At the r²SCAN+rVV10 level, a (111) slab of tetragonal Ti2Pt2PbSn (P-4m2) (remark: may be polar) shows a surface energy γ of 1.97 J m-2.